DFT results

When TiMnSb in F-43m is calculated with r²SCAN, the formation energy is -0.28 eV per atom.
We ran r2SCAN+rVV10 on RbPbCl3 in R-3 and found that its formation energy is -1.76 eV per atom.
We ran r²SCAN on ordered CaMg0.5Zn1.5 in P4132 and found that its formation energy is -0.23 eV per atom.
We ran r²SCAN on TaMoO4 in P2/c and found that its formation energy is -2.56 eV per atom.
When YMoN3 in Pna21 is calculated with r²SCAN, the formation energy is -1.07 eV per atom.
When GdPtCuZn3 in R3m is calculated with r2SCAN+rVV10, the formation energy is -0.55 eV per atom.
When PbAuF8 in P1 (no spin) is calculated with r²SCAN, the formation energy is -1.51 eV per atom.
We ran r2SCAN+rVV10 on Rb2V2O3S2 in C2/m and found that its formation energy is -1.99 eV per atom.